According to DFT-r2SCAN, the (110) surface plane of MnRhPtAl intermetallic (F4̄3m) (4.3 Å thick) has a density of electronic states g(E) within roughly 0.2 eV on either side of the Fermi level of 0.400 states/eV per atom, a spin polarization near the Fermi level of 5.24 % and a highest spin moment of any atom of 4.198 Bohr magnetons.
According to DFT-r2SCAN, the (110) surface plane of Ta₂MoGa intermetallic (P4/mmm) (9.4 Å thick) has a density of electronic states g(E) within roughly 0.2 eV on either side of the Fermi level of 0.686 states/eV per atom.
According to MGGAC, the (101) surface plane of Pt₅Al intermetallic (P4/mmm) (10.8 Å thick) has a density of electronic states g(E) within roughly 0.2 eV on either side of the Fermi level of 0.790 states/eV per atom.
According to DFT-HSE06, the (001) surface plane of Sr₈Ag intermetallic (I4/mmm) (4.4 Å thick) (remark: doubtful) has a density of electronic states g(E) within roughly 0.2 eV on either side of the Fermi level of 0.909 states/eV per atom.
At the DFT-r2SCAN level, the (11-20) surface of Y2C electride (R-3m) (5.3 Å film) shows a density of electronic states g(E) within roughly 0.2 eV on either side of the Fermi level of 0.924 states/eV per atom.
According to r2SCAN+SOC, the (100) surface plane of LaPdGaAl₂ intermetallic (Imm2) (8.6 Å thick) has a density of electronic states g(E) within roughly 0.2 eV on either side of the Fermi level of 0.641 states/eV per atom.
At the DFT-PBEsol level, the (110) surface plane of LiMgPdSn intermetallic (F4̄3m) (9.1 Å thick) shows a density of electronic states g(E) within roughly 0.2 eV on either side of the Fermi level of 0.333 states/eV per atom.
According to DFT-r2SCAN, the (100) surface plane of barium gold bismuth antimonide (BaAu₂BiSb) (P4/nmm) (7.4 Å thick) has a density of electronic states g(E) within roughly 0.2 eV on either side of the Fermi level of 0.389 states/eV per atom.
According to DFT-PBEsol, the (101̄1) surface plane of Co₂NiCu₂ intermetallic (R3̄m) (6.4 Å thick) has a density of electronic states g(E) within roughly 0.2 eV on either side of the Fermi level of 1.026 states/eV per atom, a spin polarization near the Fermi level of -67.96 % and a highest spin moment of any atom of 1.845 Bohr magnetons.
According to DFT-r2SCAN, the (11-20) surface of MgIr2Sn2 (P-3m1) (8.9 Å film) has a density of electronic states g(E) within roughly 0.2 eV on either side of the Fermi level of 0.506 states/eV per atom.
According to DFT-PBEsol, a (110)-oriented film of BaCaZn intermetallic (approximately 11 Å thick, with Sr on the outermost Ba sites) has a density of electronic states g(E) within roughly 0.2 eV on either side of the Fermi level of 0.998 states/eV per atom.
At the DFT-HSE06 level, the (112̄0) surface plane of niobium gold carbide (Nb₂AuC) (R3m) (9.4 Å thick) shows a density of electronic states g(E) within roughly 0.2 eV on either side of the Fermi level of 0.437 states/eV per atom.